Q: What does DFT-r2SCAN give for interstitial oxygen in glassy indium-gallium-zinc-oxygen (14.3 at.% In, 14.3 at.% Ga, 14.3 at.% Zn and 57.1 at.% O) (mean over sites) (remark: the same calculation in HSE06 failed its lab check; a learned potential made the glass)?
A: The transition level above valence band (+1/0) is 0.13 eV, the transition level above valence band (0/-1) is 0.91 eV, the transition level above valence band (-1/-2) is 0.63 eV and the transition level above valence band (0/-2) is 0.77 eV.

Q: What does DFT-HSE06 give for the oxygen vacancy in glassy zinc-tin-oxygen (20 at.% Zn, 20 at.% Sn and 60 at.% O) (mean over sites) (remark: this method missed its lab check; a learned potential made the glass; only 3 of 6 sites gave a value; often inside a band)?
A: The vertical level above valence band (charge +1 to 0) is 2.96 eV and the vertical level below conduction band (charge +1 to 0) is -0.40 eV.

Task: estimate the r2SCAN+rVV10 result for glassy Sb–Te (48 at.% Sb and 52 at.% Te) (remark: a learned potential made the glass; this method failed its lab check; its conductivities tend to be low).
Answer: Allen-Feldman thermal conductivity (100 K) 0.152 W/(m K), Allen-Feldman thermal conductivity (150 K) 0.158 W/(m K), Allen-Feldman thermal conductivity (200 K) 0.161 W/(m K), Allen-Feldman thermal conductivity (250 K) 0.162 W/(m K), Allen-Feldman thermal conductivity (400 K) 0.163 W/(m K) and Allen-Feldman thermal conductivity (500 K) 0.163 W/(m K)

Task: estimate the r2SCAN+rVV10 result for glassy Hf0.63Ti0.19Al0.18Ox (remark: a learned potential made the glass; this method failed its lab check; its conductivities tend to be low).
Answer: Allen-Feldman thermal conductivity (600 K) 1.06 W/(m K)

Q: What does r2SCAN+rVV10 give for glassy Si0.55Ca0.3Mg0.15Ox (remark: a learned potential made the glass)?
A: The density is 2.765 g/cm³, the Young's modulus is 79.785 GPa, the mean coordination of the cations is 4.775, the mean bond length is 1.984 Å and the formation energy is -3.124 eV/atom.

Task: estimate the DFT-HSE06 result for hafnium-site ytterbium in glassy hafnium-oxygen (33.3 at.% Hf and 66.7 at.% O) (remark: this method failed its lab check; a learned potential made the glass).
Answer: standard deviation over sites of the transition level above valence band (0/-1) 0.10 eV and standard deviation over sites of the transition level above valence band (-1/-2) 0.35 eV

Q: What does r2SCAN+rVV10 give for amorphous Sb27Ge22Sn15Te36 (remark: a learned potential made the glass; its conductivities tend to be high)?
A: The Cahill-Pohl minimum thermal conductivity at 300 K is 0.30 W/(m K), the Cahill-Pohl minimum thermal conductivity at high temperature is 0.30 W/(m K), the longitudinal speed of sound is 2.61 km/s and the transverse speed of sound is 1.43 km/s.

Task: estimate the DFT-r2SCAN result for glassy Hf0.62La0.38Ox (remark: a learned potential made the glass).
Answer: static dielectric constant 22.079

Task: estimate the DFT-r2SCAN result for interstitial oxygen in glassy germanium-oxygen (33.3 at.% Ge and 66.7 at.% O) (mean over sites) (remark: the same calculation in HSE06 failed its lab check; a learned potential made the glass).
Answer: transition level above valence band (+1/0) 0.72 eV, transition level above valence band (0/-1) 2.58 eV, transition level above valence band (-1/-2) 2.11 eV and transition level above valence band (0/-2) 2.34 eV

Q: What does r2SCAN with HSE06's shift give for glassy germanium-tellurium (30 at.% Ge and 70 at.% Te) (remark: a learned potential made the glass; this method failed a lab check: Tauc gap, between like materials)?
A: The calculated Tauc gap is 0.578 eV.

Q: What does r2SCAN+rVV10 give for glassy Ge–As–Se (16 at.% Ge, 17 at.% As and 67 at.% Se) (remark: a learned potential made the glass)?
A: The harmonic heat capacity (100 K) is 0.220 J/(g K), the harmonic heat capacity (150 K) is 0.264 J/(g K), the harmonic heat capacity (200 K) is 0.286 J/(g K), the harmonic heat capacity (250 K) is 0.298 J/(g K), the harmonic heat capacity (300 K) is 0.305 J/(g K) and the harmonic heat capacity (400 K) is 0.313 J/(g K).

Task: estimate the r2SCAN+rVV10 result for amorphous Ge20Si12As5Se63 (remark: a learned potential made the glass; this method failed its lab check; its conductivities tend to be low).
Answer: Allen-Feldman thermal conductivity at 300 K 0.153 W/(m K) and thermal diffusivity at 300 K 0.120 mm²/s